First-principles data

Calculations on In4TeSeS2 (Cm) with PET-MAD-S 1.6+D3(BJ) (machine-learned potential) yield a Hill shear modulus of 13.91 GPa, a VRH Young's modulus of 35.41 GPa and a νH of 0.273. Calculations on scandium on the niobium site in Nb2CP MAX phase (1 in 16) with PBEsol yield a ΔE_sub of -0.74 eV. Calculations on the (11-20) surface of P2-NaCoO2 (P63/mmc) (7.3 Å film) with PBE yield a calculated electronic band gap of 0.00 eV. Calculations on CdZn5TeS2Se3 (Cm) with Stillinger-Weber (force field) yield a bulk modulus B of 79 GPa. With SevenNet-l3i5 (machine-learned potential), we obtain for Mn2FeSn (Ama2) a cell volume per atom of 14.0 Å^3/atom. With PBE+D3(BJ), we obtain for MoSeTe (P63mc) (under +1% of biaxial strain in the (0001) plane) a lattice parameter a of 3.420 Å and a cell length c of 13.10 Å. Calculations on TaWSe2Te2 (P3m1) (under +2% of biaxial strain in the (0001) plane) with rev-vdW-DF2 (remark: doubtful) yield an electronic density of states near the Fermi level (within about 0.4 eV) of 0.410 states/eV per atom. Calculations on NiRu3Si8 (Pm-3m) with PET-OMat-S (machine-learned potential) yield a bulk modulus B of 160 GPa. Calculations on a (10-10) surface slab of titanium (Ti) (about 10 Å thick, with Al for the outermost Ti) with PBE yield a work function φ of 4.59 eV. With PBE, we obtain for Ta substituting for Ti (next to 6 Se) in Ti2SSe3 (P3m1) (1 in 8) (remark: doubtful: it includes the strain energy of another functional's geometry) a ΔE_sub of 0.81 eV. Calculations on Rb2CdI4 (I4/mmm) with B3LYP yield a calculated electronic band gap of 2.91 eV. With vdW-DF-C09, we obtain for the (11-20) surface of K2PtC2 (P-3m1) (10.2 Å film) an ionization energy of 2.08 eV. Calculations on Si5GeN8 (I-4) with PBEsol (remark: doubtful) yield a directional harmonic mean hole mass ⟨1/mh*⟩⁻¹ of 1.370 m_e. Calculations on Zn2BVAs4 (I-4) with PW91 (remark: doubtful: it includes the strain energy of another functional's geometry) yield an enthalpy of formation of 0.09 eV/atom. Calculations on Sc2In3AlN6 (P2/m) with r²SCAN yield a cell volume per atom of 11.6 Å^3/atom. With LAK, we obtain for Sb substituting for Ta in TaMoSe4 (P-6m2) (1 in 4) an electronic density of states near the Fermi level (within about 0.4 eV) of 0.201 states/eV per atom.